DFT results

GGA-PBEsol predicts that TaW2Ga (P4/mmm) has an electron-phonon resistivity at 300 K of 30.1 micro-ohm cm.

GGA-PBEsol gives Cu3PtSr2 (R-3m, no. 166) (cell parameters taken from Sr2PtPd3) an electron-phonon resistivity at 300 K of 51.5 micro-ohm cm.